| crystal | space group | functional | result |
|---|---|---|---|
| FeIrO7Y2 | #74 | HSE06 | maximum magnitude of the atomic-sphere moment μ(Fe) 4.02 μB; maximum magnitude of the atomic-sphere moment μ(Ir) 0.91 μB; maximum magnitude of the atomic-sphere moment μ(O) 0.20 μB |
| Na3Sc(BO3)2 | P21/c | r²SCAN | r2SCAN gap without SOC 4.44 eV |
| C12H18BrN4O3Re | #2 | HSE06 | calculated VBM–CBM gap 4.84 eV |
| BaNiSb2 | #63 | r²SCAN+rVV10 | heat of formation -0.74 eV/atom |
| Br3Ce3Ga | #221 | r²SCAN+rVV10 | magnetic moment 0.00 Bohr magnetons per atom |
| AgF5Sr | #15 | r²SCAN | D_calc 3.95 g cm⁻³ |
| CaCr2O6 | #12 | r²SCAN+U | heat of formation -2.21 eV/atom |
| Ca2CuGa3 | Cm | r²SCAN | bulk modulus 60 GPa |
| Rb2BaTlAs2 | Pmc21 | r²SCAN+rVV10 | barium 5d density of states at the Fermi energy per eV per barium atom 0.12; thallium 6s density of states at the Fermi energy per eV per thallium atom 0.24; thallium 6p density of states at the Fermi energy per eV per thallium atom 0.18; arsenic 4s density of states at the Fermi energy per eV per arsenic atom 0.023; arsenic 4p density of states at the Fermi energy per eV per arsenic atom 0.43 |
| Ge3KO9Ta | #188 | r²SCAN | shear modulus μ 38.3 GPa; elastic modulus 97.1 GPa; Poisson's ratio 0.27; D_calc 4.47 g cm⁻³; bulk modulus B 65.5 GPa; AU 0.41 |
| PtAu2In6 | Immm | r²SCAN | intraband plasma frequency 7.24 eV; vF,rms 12.1 ×10⁵ m/s; ρλ 11.7 ×10⁻¹⁶ Ω m²; ωp,min 7.04 eV; Drude plasma energy (maximum over directions) 7.43 eV; ρλ along the most favorable axis 11.0 ×10⁻¹⁶ Ω m² |
| Ag2Ca2Sc | #127 | r²SCAN | density of states at the Fermi level 0.60 per eV per atom |